First-principles data

| Compound | Space group | Method | net spin moment [μB/atom] |
|---|---|---|---|
| tetragonal Fe₁₅Pd₄₄P | P4/m | r2SCAN | 1.10 |
| triclinic Li₃MgNbO₅ | P1̄ | r2SCAN | 0.00 |